[PBE0-D3(BJ) on r²SCAN+rVV10 geometries] hydrogenated amorphous silicon carbon nitride (SiCN:H) with 39 at.% H (model composition Si36N22C28H54), reaction Si-CH3 + HCl → Si-Cl + CH4 of one molecule with one Si-CH3 bond, attack at the Si of one SiN1C3 unit, 1.87 Å bond picked for low saddle-point energy, leaving C attached to 3 H and 1 Si at 111°, 111° and 112° to this bond (remark: the glass is a bond-switching model; the highest of 2 saddles; a higher saddle may lie on the way): calculated HOMO–LUMO gap of the transition-state cell at Γ = 5.38 eV